DFT results

orthorhombic Cd4OS3 (space group Pmn21, no. 31) | DFT-r2SCAN | energy of formation -0.89 eV per atom